Calculated properties

LaMg3Ir in P21/m | r2SCAN meta-GGA | quadrupole coupling size (Ir): 642 MHz | highest NQR line (Ir): 346 MHz
monoclinic RbTlOsCl₆ in C2 | r2SCAN+rVV10 | electron effective mass: 10.00 electron masses
KFeGe2O6 in C2/c | r2SCAN meta-GGA | Neel temperature: 30 K | mean field temperature: 138 K | Curie Weiss temperature: -185 K
orthorhombic BaPdAs₂ in Cmcm | r2SCAN + SOC (remark: The undoped crystal's own electrons and holes change the coefficient by 10 μV/K or more up to 10²¹ per cm³ at 300 K, up to 10²¹ at 600 K and up to 10²¹ at 900 K, and the second set's often at heavier doping and lower temperature too. Those values, of which some even have their sign reversed, hang on the overlap, and on giving electrons and holes the same relaxation time. r2SCAN can close a real gap) | undoped Seebeck coefficient (300 K): 4 μV/K
rhombohedral K₂YNb₆Cl₁₈ in R3̄ | r2SCAN shifted to the HSE06 gap | direct absorption at 589 nm: 6.6 per μm
Ga(010) on YF3(010) (β-YF3 structure) | r2SCAN+rVV10 | spacing: 2.92 Å
tetragonal V₄FeNi₅ in P4/mmm | r2SCAN + SOC | orbital moments (spins along c, Fe): 0.051 μB | orbital moments (spins along a, Fe): 0.048 μB
tetragonal Zr₃Mn₂Fe in P4/mmm | r2SCAN + SOC | magnetic anisotropy energy: 0.19 meV per magnetic atom
BiTeI/HfNCl heterobilayer | r2SCAN+rVV10 with HSE06 band edges | electron barrier from the lower sheet into the upper: -1.221 eV
Ba7TeSe5 in Cmcm | r2SCAN+rVV10 | states at Fermi level with spin-orbit coupling: 0.29 per eV per atom
orthorhombic TiRhPtCu in Pmmm | r2SCAN meta-GGA | field gradient Vzz (Pt): 18.1 ×10²¹ V/m² | field gradient's asymmetry (Pt): 0.48
Y4Ga2O9 in P21/c, interstitial Ga, in the growth that favours it most | r2SCAN with HSE06 band edges (remark: further charges may be stable) | formation energy with Fermi level in mid gap: 0.35 eV